Simulation summary

* Au2ZnMgRb2Te4 (space group C222): OFR2 (remark: doubtful: it includes the strain energy of another functional's geometry) energy of formation -0.7 eV per atom
* Ti3Zr3Ge2Si (space group P31m), neutral V_Ge defect, 27-atom cell: TM density of states within about 0.4 eV of the Fermi level 0.741 states/eV per atom
* Ga2Ge2O7 (space group P2_1/c): MACE-MPA-0 (machine-learned potential) volume 12 Å³ per atom
* Hg2Zn2Cd2S3Se3 (space group Cm): r2SCAN meta-GGA volume 25 Å³ per atom
* GaInAg2Sr (space group Imm2): HSE06 hybrid DFT (remark: doubtful: it includes the strain energy of another functional's geometry) energy of formation -0.3 eV per atom
* CuSc4C2Sb (space group P-6m2), Ga_Sb defect, 1 in 4: GGA-PBEsol substitution energy 0.4 eV
* Mo3V8Hf (space group P3m1), Mn_V defect (site 4 of 4), 1 in 24: HSE06 hybrid DFT substitution energy 1.5 eV
* TiSbSe4 (space group C2/m), atomically thin sheet, 3 layers: r²SCAN-L density of states within about 0.2 eV of the Fermi level 0.375 states/eV per atom
* Ga5RhLa (space group P4/mmm), Zn_Ga defect (12-fold site), 1 in 20: r2SCAN meta-GGA substitution energy 0.3 eV
* GaZnScCa (space group F-43m), (110) slab, 4.9 Å film: PET-OMat-S (machine-learned potential) surface energy 0.6 J/m²
* Pt7MnSr2P3 (space group F222), B_P defect (4-fold site), 1 in 6: GGA-PBEsol substitution energy 2.1 eV
* ScPtAg (space group P4/nmm), neutral Ag vacancy, 24-atom cell: HSE12s density of states within about 0.4 eV of the Fermi level 0.454 states/eV per atom